ScGaAl₂N₄ (Pm, No. 6)
functional: HSE06
computed widest gap near the Fermi level: 4.518 eV
computed gap between filled and empty levels: 4.518 eV

FeNbSe₄ (Cm, No. 8), free-standing 2D crystal, 5 layers
functional: r2SCAN+rVV10
remark: doubtful
work function: 5.0 eV

MgGeN2 (P3m1), Al substituting for Ge, 1 in 9
functional: PBE
net spin moment of the cell: 0.945 μB
largest spin moment on one atom: 0.115 μB

(101̄0) delta′-NbN surface (P6₃/mmc, No. 194), 10.2 Å film
functional: PET-OMat-S (machine-learned potential)
surface energy: 1.8 J/m2

Pt₃S₂Se₄ (P3m1, No. 156), neutral missing Pt atom (site 2 of 3), 36-atom cell
functional: r2SCAN
density of states within about 0.4 eV of the Fermi level: 0.287 states/eV per atom

AlTaO4 (Cmmm), Si substituting for Al, 1 in 4
functional: SevenNet-0 (machine-learned potential)
substitution energy: 1.4 eV

Au (Fm-3m), (001) surface, 4.1 Å film
functional: EAM (force field)
surface energy: 1.5 J/m2
observed: Au (Fm-3m): mean surface energy 1.39 J/m² (at the melting point)

(100) Li₂HfO₃ surface (C2/m, No. 12), 9.3 Å film
functional: MACE-MPA-0 (machine-learned potential)
surface energy: 0.6 J/m2